Within r2SCAN meta-GGA, discandium carbide (Sc$_2$C) in Fd-3m, No. 227 is found to have an elastic modulus c$_{11}$ of 139 GPa, an elastic modulus c$_{12}$ of 64.1 GPa and an elastic modulus c$_{44}$ of 74.3 GPa.